DFT results

crystal; case; method; remark; ¹¹⁵In nuclear quadrupole coupling constant (C_Q) [MHz]; η (EFG)
amorphous mixed oxide of indium, gallium and zinc in the atomic proportions 2:2:1; "In atom (neighbours O at 2.10, 2.14, 2.15 and 2.18 Å; H at 1.98 Å; nearest metal Ga at 3.21 Å; 1.98 Å from the defect) at interstitial H (charge -1; as H on metal; nearest metals In at 2.0 Å, Ga at 2.1 Å, In at 2.2 Å, Ga at 2.6 Å and Ga at 3.0 Å)"; LAK on r2SCAN geometries; "such values missed their lab check, which had only other elements; a learned potential made the glass; usually not the lowest form at this charge"; 165; 0.76